Mn2Co4PdPtNi8 in I-42m; PET-OMat-S (machine-learned potential); Hill shear modulus 85.40 GPa; Young's modulus (Voigt–Reuss–Hill average) 216.5 GPa; frequency of the highest optical mode at Γ in the computed cell 274.7 cm⁻¹; ΔH_mix relative to MnCo2PdNi4 (P-4m2) and MnCo2PtNi4 (P-4m2) -1.215 meV/atom; ν_VRH 0.268; longitudinal sound velocity vl (polycrystalline) 5.193 km/s
B2 VRu in Pm-3m, cubic, lead incorporated on the vanadium sublattice (Pb_V), 1-in-16 replacement; PBEsol; mean density of states in a window of roughly ±0.4 eV centred on EF 1.458 states/eV per atom
Ag5 Mg1 Sc4 in P4/mmm, tetragonal; r2SCAN; E_f -0.27 eV/atom
La3Y3P2As4 in C2; r2SCAN; theoretical density 5.439 g/cm3; mean NN distance 2.940 Å; a-axis lattice constant 7.314 Å; cell parameter along the b axis 12.66 Å; length of lattice vector c 7.313 Å; β (conventional cell) 109.6 degrees
Mg8Au3Sn2 in Cmmm, (010) surface, 13.7 Å film; PBEsol; mean density of states in a window of roughly ±0.2 eV centred on EF 0.491 states/eV per atom
Nb1 O4 V1 in I-4m2, tetragonal, nitrogen incorporated on the oxygen sublattice (N_O) (next to 1 Nb and 2 V), 1-in-20 replacement; r2SCAN; spin polarization near the Fermi level 75.58 %; total spin moment per cell 6.555 μB; maximum local spin moment 1.615 μB
Mg2 O1 S1 in Pmmn, orthorhombic, phosphorus incorporated on the sulfur sublattice (PS), 1-in-8 replacement; TASK; calculated widest gap in the density of states around EF 3.698 eV; calculated E_LUMO − E_HOMO 0.673 eV
As7 Ga6 In1 in I-4m2, tetragonal, neutral indium-on-arsenic antisite (InAs) (site 1 of 4), 28 atoms/cell; HSE06 (remark: doubtful); total spin moment per cell 0.000 μB
Br2 Cl4 Mo1 Rb2 in I4/mmm, tetragonal; PET-OMat-S (machine-learned potential); E_f -1.50 eV/atom
Cu3Au-type VPt3, aluminum incorporated on the platinum sublattice (Al_Pt), 1-in-24 replacement; PBEsol+DMFT; long-time d-shell moment in the paramagnet (maximum over sites) 1.618 μB; largest instantaneous d-electron local moment 2.337 μB
NaAsS2 in C2/c, (001) surface, 13.7 Å film; r2SCAN+rVV10; ionisation energy 5.21 eV
Co1 Rh7 in Fm-3m, cubic, silver incorporated on the rhodium sublattice (AgRh) (next to 12 Rh), 1-in-28 replacement; HSE12s (remark: not the ground state); mean density of states in a window of roughly ±0.4 eV centred on EF 0.515 states/eV per atom; spin polarization near the Fermi level -68.93 %; maximum local spin moment 2.515 μB
Se8 Ta1 Zr3 in C2/m, monoclinic, ultrathin sheet, 2L; r2SCAN+D3(BJ); mean density of states in a window of roughly ±0.2 eV centred on EF 0.304 states/eV per atom
Br3 Nb1 Te1 in P2/c, monoclinic, neutral copper in an interstitial position (Cu_i), 40-atom supercell, referenced to the pure elements; r2SCAN (remark: doubtful: it includes the strain energy of another functional's geometry); ΔEf 0.85 eV
Ag1 Ga1 Sc1 in Immm, orthorhombic; SevenNet-0 (machine-learned potential); Hill shear modulus 21.76 GPa; Young's modulus (Voigt–Reuss–Hill average) 59.87 GPa; ν_VRH 0.375; longitudinal sound velocity vl (polycrystalline) 4.096 km/s; vt (polycrystal) 1.829 km/s; Debye temperature ΘD from the average sound velocity 230.5 K
(100) Br5 Cs2 I1 Ti1 surface in I4mm, tetragonal, 3.8 Å thin film; HSE06; mean NN distance 2.789 Å; slab thickness between the outermost nuclei 3.558 Å; shortest interatomic distance d_min 2.493 Å